First-principles data

Calculations on the initial uptake of tetrakis(dimethylamido)hafnium after the inhibitor trimethoxy(propyl)silane (100 Pa; a layer with a one-molecule gap in each cell wherever it stays) on bare Ru(0001) vs. a-HfO$_{2}$ (6.7 OH/nm²) (gas-phase precursor at a pressure of 10 Pa) with transition-state theory on r2SCAN+rVV10 (no better than guessing on published processes) (remark: this method missed its lab check on sticking probabilities; first steps on ideal surfaces, not a film's selectivity; one patch of a glass that a learned potential made; the limits are for a further step that takes 1 s or no time; this approach missed its lab check on selectivity; uptake on Ru(0001) may be too high) yield a lower limit of log10 of the uptake rate on Ru(0001) over that on HfO2 (150 °C) of 4.1 and a upper limit of log10 of the uptake rate on Ru(0001) over that on HfO2 (150 °C) of 11.6.